(11-20) Al3Cu2Co surface [P3m1, no. 156], 8.2 Å thick film
functional: r²SCAN
work function: 4.23 eV

(110) Pd8PtAs2 surface [C2/m, no. 12], 11.5 Å thick film
functional: MVS
work function: 4.61 eV

(11-20) ZrScN2 surface [R-3m, no. 166], 9.6 Å thick film
functional: HSE12s
work function: 2.27 eV

(101) RhNb2 surface [I4/mcm, no. 140], 4.0 Å thick film
functional: r2SCAN+SOC
work function: 4.12 eV

Ta2Ni3 [P4/nmm], (110) surface, 6.6 Å film
functional: optPBE-vdW
work function: 4.75 eV

(110) RhLaCa2 surface [Cmcm, no. 63], 7.5 Å thick film
functional: GGA-PBEsol
work function: 2.87 eV

YHf2Rh3 [P4/mmm], (110) surface, 9.1 Å film
functional: GGA-PBEsol
work function: 3.88 eV

(110) GaZn2Ag surface [P4/mmm, no. 123], 9.6 Å thick film
functional: LDA
remark: doubtful
work function: 4.53 eV